ZrMo (Imma) by r²SCAN => bulk modulus 146 GPa
KAgZrTeSeS (P21/m) by r2SCAN+rVV10 => EFG tensor eigenvalue V_zz for K -0.62 ×10²¹ V/m², η_Q(K) 0.85, K quadrupolar coupling constant C_Q (absolute value) 0.898 MHz, highest K NQR frequency 0.501 MHz, EFG tensor eigenvalue V_zz for Ag 2.79 ×10²¹ V/m², η_Q(Ag) 0.75
AlMo4S8 (R3m) by r²SCAN => electron eff. mass (ab plane) 13 m0, m_e*[001] 8.0 m0
CdInF3 (C2/m) by r2SCAN+rVV10 => electron effective mass m* (in-plane) 0.58 m0, DOS effective mass m_d* of the conduction band 0.88 m0, effective DOS N_c (T = 300 K) 2.1e+19 cm^-3, CB1–CB2 separation 1.27 eV, m_h 0.82 m0, in-plane effective mass of holes 0.57 m0
Y4MgAu5 (P4/mmm) by r²SCAN => Im ε_inter at ħω = 0.5 eV 108, Im ε_inter at ħω = 0.75 eV 48, Im ε_inter at ħω = 1 eV 24, Im ε_inter at ħω = 1.25 eV 16, Im ε_inter at ħω = 1.5 eV 12, Im ε_inter at ħω = 2 eV 7.8
Mg2VRh3 (P4/mmm) by r²SCAN => unscreened Drude plasma energy 3.15 eV, unscreened plasma energy (minimum over polarisation directions) 2.16 eV, ħω of the lowest plasmon 13.49 eV, −ε_1/ε_2 at 633 nm 0.01, percentage of solar radiation absorbed by an opaque slab 39 %, visible light transmission (VLT) through a 10 nm film 20 %
Cd2UF8 (I-42m) by r2SCAN+U => electron eff. mass (ab plane) 13 m0
weberite-type Na2MgCrF7 by r2SCAN+U => electron effective mass along b 5.3 m0, m_e*[001] 24 m0, m_e*[100] 27 m0